Computed values

Compound & Space group & System & Method & N(E) within ~0.2 eV of EF [states/eV per atom] \\
\hline
AgGaSr2 & Amm2 & (0 1 0) facet, film thickness 6.8 Å & HISS & 0.621 \\